Simulation summary

Task: estimate the r²SCAN result for K2NaMg4Ga4NH2O2F24 in P1.
Answer: theoretical density 3.00 g/cm³ and cohesive energy E$_c$ 4.33 eV per atom

Task: estimate the r²SCAN result for intermetallic ZrW in Fd$\bar{3}$m.
Answer: theoretical density 11.39 g/cm³, energy relative to competing phases 64 meV/atom, cohesive energy E$_c$ 6.87 eV per atom and density of states at the Fermi energy 0.77 per eV per atom

Q: What does r²SCAN give for TiBe3O in P3?
A: The elastic shear modulus is 122 GPa and the Young's modulus is 285 GPa.

Q: What does r²SCAN give for the nickel molybdenum nitride Ni$_3$Mo$_8$N$_{12}$ in P$\bar{3}$1m (element: Mo)?
A: The avg. screening shift (Mo 3d5/2) is 0.08 eV.